## Al at the coincidence interface of Cu(111) with N-terminated WC-type TaN(0001), one solute atom per 0.66 nm², matched at 4:3 surface cells, rotated by 30°, TaN strained by -0.6% and -0.6%
GGA-PBEsol results
remark: not checked against measurements; an idealized interface, with no sites tried inside the TaN
E_seg,min (from a bulk Cu substitutional site, negative if bound): -0.69 eV

## Li4RhH5 (lithium rhodium hydride) (space group I4/mmm), r2SCAN structure
PBEsol + Boltzmann transport with a constant mean free path results
remark: not checked against measurements
orbital MR (B ⊥ I, Bλ = 100 T nm, three-axis average): 0.42 %
orbital MR (B ⊥ I, Bλ = 1000 T nm, three-axis average): 19 %
orbital Δρ/ρ (B ∥ I, three-axis average, Bℓ = 100 T nm): 0.16 %
orbital Δρ/ρ (B ∥ I, three-axis average, Bℓ = 1000 T nm): 4.9 %

## dissociation of adsorbed CCC into adsorbed C2 and adsorbed atomic carbon on the Si-terminated (111) surface of C54 TiSi2
harmonic transition-state theory on RPBE//rev-vdW-DF2 results
remark: the surface itself rearranges
decadic logarithm of the forward rate coefficient in s⁻¹ at 200 °C: 0.2
decadic logarithm of the forward rate coefficient in s⁻¹ at 300 °C: 2.5
decadic logarithm of the forward rate coefficient in s⁻¹ at 400 °C: 4.1
300 °C reverse rate constant per site at unit coverages, log10(k/s⁻¹): 2.7

## protolytic cleavage of a ligand from TaCl5 by HN(CH3)2 yielding Ta(N(CH3)2)Cl4 and HCl in the gas phase
ωB97X-D3(BJ) results
Ta–Cl interatomic distance for the bond that reacts in the first reactant: 2.27 Å
Ta-Cl Mayer BO (reacting bond, reactant 1): 1.22
Hirshfeld partial charge on the Ta atom of the first reactant: 0.61 e
length of the reacting H–N bond in the second reactant: 1.01 Å
BO_Mayer(H–N) of the reacting bond in reactant 2: 0.98

## Co-Al compound CoAl (space group Pm-3m), free-standing (100) nanofilm (thickness 1.27 nm), 9 atomic layers, both faces Al-terminated, 300 K, current along [010]
RPBE on rescaled PBEsol geometries results
remark: not checked against measurements
ballistic Landauer conductance per unit width at μ − EF = -0.2 eV: 9.93 G₀/nm
ballistic Landauer conductance per unit width at μ − EF = -0.1 eV: 9.66 G₀/nm
ballistic Landauer conductance per unit width at μ − EF = +0.1 eV: 10.9 G₀/nm
ballistic Landauer conductance per unit width at μ − EF = +0.2 eV: 13.1 G₀/nm

## monoclinic HfO2 (space group P21/c), vacancy of O, charge -2, spin 1, on the O site with 4 Hf at a mean 2.20 Å, about C1 symmetry, nucleus: O with 3 Hf at 2.02 to 2.12 Å, 3.81 Å from the atom with the most spin
r2SCAN on HSE06 geometries results
remark: the ground state is unsure; in a test radical the isotropic part was over 25% off the all-electron value
isotropic hyperfine interaction with the oxygen-17 nucleus: -4.74 MHz
electron–nuclear dipolar coupling constant T for ¹⁷O (A∥ = A_iso + 2T): -1.31 MHz

## corundum (Al2O3), Ru interstitial, net spin 1 μB at charge +3 and 0 μB at charge +2, in a metastable form at charge +3
HSE results
(2+/3+) defect level above the top of the valence band: 1.74 eV
(2+/3+) defect level below the bottom of the conduction band: 6.37 eV

## InGaZnO4 (amorphous, quench rate = 270 K/ps), O atom (bonded to 2 In, 1 Ga and 1 Zn; 2.87 Å from the defect) at an O vacancy holding two H (charge 0; as two H on metals; the missing O was bonded to 2 In and 2 Zn; nearest metals Zn at 1.8 Å, Zn at 2.0 Å, In at 2.2 Å, Ga at 3.4 Å and Ga at 3.5 Å)
HSE06 on r2SCAN geometries results
remark: such values missed their lab check; a learned potential made the glass; includes a lasting rearrangement of the glass
¹⁷O quadrupole coupling constant (C_Q): 2.07 MHz

## C (space group Fd-3m), Ru at a substitutional site, net spin 0 μB at charge 0 and 1 μB at charge -1
DD-r2SCAN results
(1-/0) defect level above the top of the valence band: 5.07 eV
(1-/0) defect level below the bottom of the conduction band: 0.52 eV

## β-Si3N4 (space group P63/m), Sc on Si's site, charge -1, no free-carrier scattering, 1e20 defects/cm³
PBEsol (partly with r2SCAN force constants) + T-matrix and Boltzmann transport results
remark: the same calculation in r2SCAN missed its lab check on dopants that give free carriers; the defect's scattering is probably a little low; this method makes the pure crystal's conductivity far too high
average phonon-defect relaxation rate 1/τ at 2 THz, force-constant change only: 2.0 ns⁻¹
average phonon-defect relaxation rate 1/τ at 3 THz, force-constant change only: 20 ns⁻¹
average phonon-defect relaxation rate 1/τ at 4 THz, force-constant change only: 46 ns⁻¹
average phonon-defect relaxation rate 1/τ at 6 THz, force-constant change only: 200 ns⁻¹
average phonon-defect relaxation rate 1/τ at 8 THz, force-constant change only: 160 ns⁻¹
average phonon-defect relaxation rate 1/τ at 12 THz, force-constant change only: 94 ns⁻¹

## isolated Rh atom on a single MoS2 layer
rev-vdW-DF2 results
remark: the same calculation in r2SCAN+rVV10 missed its lab check on metal adatoms
Eb of the adatom relative to the free atom (negative = bound): -3.281 eV

## a regular O atom near the interface of amorphous SiO2 on amorphous InGaZnO4, 0.8 Å into the amorphous InGaZnO4 from interface 1, total charge +1, reaction: O-H → H on another O, sought towards the channel's middle
HSE results
remark: one path at one site in one model; may include a change elsewhere in the stack; not checked against measurements
activation barrier in the forward direction: 1.17 eV
back-reaction barrier, Eb,rev: 0.51 eV
reaction energy (negative = exothermic): 0.65 eV

## Cu monomer at an A step (square microfacet) on Co(0001)
transition-state theory on r2SCAN+rVV10 with RPBE's prefactor results
remark: this method missed its lab check on barriers; the prefactor is assumed, and may be tenfold off
rate constant k(25 °C) per path for descent of the step by the exchange mechanism: 930000 s⁻¹
rate constant k(100 °C) per path for descent of the step by the exchange mechanism: 1.7e+07 s⁻¹
rate constant k(250 °C) per path for descent of the step by the exchange mechanism: 4.5e+08 s⁻¹
rate constant k(400 °C) per path for descent of the step by the exchange mechanism: 2.8e+09 s⁻¹

## Si, defect pair of Sn at a substitutional site and the N interstitial, charge 0, spin 1/2, about Cs symmetry, nucleus: Si with 4 Si at 2.33 to 2.36 Å, 3.75 Å from the atom with the most spin, mean of 2 alike
HSE results
remark: sensitive to the k-mesh; the isotropic part lacks core polarization
²⁹Si a_iso: -23.6 MHz
²⁹Si dipolar hyperfine coupling T (A∥ = a_iso + 2T): -3.17 MHz

## wurtzite AlN with Mg on 16.7% of the cation sites and Ti on 16.7% of the cation sites, (0001) film at -3% biaxial strain, one quasi-random Al32Mg8Ti8N48 cell
r2SCAN+rVV10 results
remark: not checked against measurements
longitudinal wave velocity along the c axis at constant electric displacement: 10.24 km/s

## gas-phase reaction AlH(CH3)Cl → Al(CH3) + HCl
rev-vdW-DF2//PBE0-D3(BJ) results
remark: the same calculation in ωB97M-V missed its lab check
reaction enthalpy ΔrH at T = 298 K: 259.7 kJ mol⁻¹

## Si dangling bond (three Si back bonds) near the interface of HfO2/SiO2/Si(001), 0.4 Å into the Si from interface 1, the upper (001) face of Si against SiO2, total charge 0, reaction: Si-H → bare Si + H in a nearby bond
r2SCAN + harmonic transition-state theory results
remark: one path at one site in one model; only H's modes are counted; no tunnelling; the same calculation in HSE06 missed its lab check
forward H/D kinetic isotope effect at 125 °C: 1.9
forward H/D kinetic isotope effect at 400 °C: 1.6

## dissociation of adsorbed CCCC(CF)O into CCCC(C)O* and F* on Al-terminated θ-CuAl2(001)
harmonic transition-state theory on rev-vdW-DF2 results
remark: this method missed its lab check on barriers; the surface itself rearranges
decadic logarithm of the forward rate coefficient in s⁻¹ at 200 °C: 12.9
decadic logarithm of the forward rate coefficient in s⁻¹ at 300 °C: 13.0
decadic logarithm of the forward rate coefficient in s⁻¹ at 400 °C: 13.1
300 °C reverse rate constant per site at unit coverages, log10(k/s⁻¹): -6.3

## α-cristobalite SiO2(101) surface with 4.9 single silanol groups per nm², band of the skeletal bend at CH bonded to two C and Hf (the lower in wavenumber of 2 such; 2 modes per cell) at the reacting site after the step O-H* + Hf(MeCp)2Me(OMe) → O-Hf(MeCp)2(OMe)* + CH4, 1.6 nm² cell
GGA-PBEsol results
remark: such values missed their lab check in r2SCAN+rVV10; the product may have lower forms
intensity-weighted ⟨ν̃_harm⟩: 608 1/cm

## O(2×1)/Mo(110) with threefold-hollow adsorption at θ_O = 0.5, surface Mo atom (bonded to O and 10 Mo, and to C and Zn of the adsorbate; 1.0 Å below the adsorbate-free surface's top heavy atom) beside intact adsorbed ZnEt2, coverage 0.89 per nm²
r2SCAN on r2SCAN+rVV10 geometries results
remark: at best metastable, as a reacted form is lower
Bader atomic charge q(Mo) in the electronic ground state: 0.53 e
atoms-in-molecules (AIM) charge on Mo with the core vacancy present and its charge counted: 0.08 e

## fragmentation of LaBr into lanthanum and bromine atoms in the vapor phase
ωB97M-V//ωB97X-D3(BJ) results
remark: not checked against measurements; includes a large, rough spin-orbit shift; a ground state's spin is unsure; spin-contaminated; an atom's spin-orbit lowering may be too small
BDE at 0 K: 4.37 eV

## aqueous conversion of [Y(OH)3(H2O)4] (capped octahedral, singlet) to [Y(OH)3(H2O)2] (trigonal bipyramidal, singlet), balanced by liquid water
r2SCAN-D4/SMD//B3LYP-D4 with no outer waters results
remark: not checked against measurements
standard Gibbs energy difference (products − reactants) at 25 °C: 1.9 kJ mol⁻¹

## extra Zn atom in OSG (SiCOH) with a methyl group on every Si, mean over cells' lowest sites
PBEsol on r2SCAN geometries results
remark: not checked against measurements; the glass is a bond-switching model
(0/2+) defect level above the top of the valence band: 1.59 eV

## pristine CoSi2(111) terminated by a complete Si–Co–Si triple layer, F atom (in F4Mo; bonded to Mo, and to Si of the surface) of reacted MoF6 (split into F4Mo (on Co and Si) and 2 × F (on Si)), coverage 0.91 per nm²
r2SCAN on r2SCAN+rVV10 geometries results
remark: other products may be lower
Bader atomic charge q(F) in the electronic ground state: -0.83 e
atoms-in-molecules (AIM) charge on F with the core vacancy present and its charge counted: -0.10 e
Bader electrons gained by the adsorbate upon core-hole creation (overestimates the charge transfer): 0.51

## the gas-phase reaction W(NtBu)2F2 → W(NtBu)2F + F
CCSD(T)//PBE0-D3(BJ) results
bond dissociation enthalpy, ΔH_298: 562.9 kJ mol⁻¹

## the reaction MoCl4* + SiCl3* → MoCl3* + SiCl4* on Si-terminated hexagonal MoSi2(10-11)
harmonic transition-state theory on r2SCAN+rVV10//rev-vdW-DF2 results
remark: the same calculation in rev-vdW-DF2 missed its lab check on barriers; the surface itself rearranges; only an estimate, as no saddle converged; further bonds break past the saddle
200 °C forward rate constant per site at unit coverages, log10(k/s⁻¹): 7.6
300 °C forward rate constant per site at unit coverages, log10(k/s⁻¹): 8.4
400 °C forward rate constant per site at unit coverages, log10(k/s⁻¹): 9.0
300 °C reverse rate constant per site at unit coverages, log10(k/s⁻¹): 6.5

## the reaction Al(CH3CH(CH2)CH3)Br2* → Al(CH3CH(CH2)CH3)Br* + Br* on Al-terminated Al3Ti(110)
harmonic transition-state theory on RPBE//rev-vdW-DF2 results
decadic logarithm of the forward rate coefficient in s⁻¹ at 200 °C: 11.8
decadic logarithm of the forward rate coefficient in s⁻¹ at 300 °C: 11.9
decadic logarithm of the forward rate coefficient in s⁻¹ at 400 °C: 12.0
300 °C reverse rate constant per site at unit coverages, log10(k/s⁻¹): 10.9
log10 of the reactive sticking coefficient at 300 °C: -0.1

## amorphous SiOCN containing 11 atomic percent hydrogen (modeled as Si40O40N18C10H14), reaction Si-C + HF → Si-F + H-C of one molecule with one Si-C bond, at one 1.86 Å bond picked as typical, with the attacked Si bonded to 2 O, 1 N and 1 C, and the leaving C to 2 H and 2 Si at angles of 109°, 110° and 112° to the bond, with the molecule beside it, before it reacts
r2SCAN+rVV10 results
remark: the glass is a bond-switching model
Si–C distance for the scissile bond (attacked to departing atom): 1.85 Å
internuclear distance r between the attacked silicon and the fluorine of the attacking molecule: 3.47 Å
distance between the F of the molecule and the transferred H: 0.95 Å
C···H distance (leaving atom to transferred atom): 2.80 Å

## CH3C(C)OH* + O* -> CH3C(C)O* + OH* on Ru (0001)
r2SCAN+rVV10//rev-vdW-DF2 results
remark: not checked against measurements
reaction energy at infinite separation of the adsorbed species: 0.52 eV

## free-standing (111) slab of polar orthorhombic (Pca21) Hf0.5Zr0.5O2 with 5 cation layers, polar axis c, Hf and Zr in alternate planes, with 2 × (O replaced by 2 F) on each face per 45 Å² cell
r2SCAN+rVV10 results
remark: not checked against measurements
mean bond length of F bound to 1 cation (at the polarization's negative face): 1.89 Å
mean Bader charge of F bound to 1 cation (at the polarization's negative face): -0.67 e
mean bond distance from F to its 2 nearest-neighbor cations at the surface the polarization points away from: 2.12 Å
⟨q_Bader⟩ of F bound to 2 cations at the P− face: -0.75 e
mean bond distance from O to its 3 nearest-neighbor cations at the surface the polarization points away from: 2.12 Å
⟨q_Bader⟩ of O bound to 3 cations at the P− face: -1.31 e

## zinc-blende AlP, Mg at the Al position, charge -1
HSE results
isotropic on-site force constant of Mg: 7.8 eV/Å²

## In-Ga-Zn oxide (amorphous, 1:3:6 metal atomic ratio), Ga atom (bonded to 4 O; 2.48 Å from the defect) at an O vacancy holding two H (charge 0; as two H on metals; the missing O was bonded to 1 In, 1 Ga and 2 Zn; nearest metals Ga at 1.8 Å, Zn at 1.8 Å, Zn at 2.5 Å, In at 2.9 Å and Zn at 3.5 Å)
LAK on r2SCAN geometries results
remark: such values missed their lab check; a learned potential made the glass; includes a lasting rearrangement of the glass; the sign means little, as η is near 1
⁷¹Ga NMR quadrupolar coupling parameter C_Q: -17.0 MHz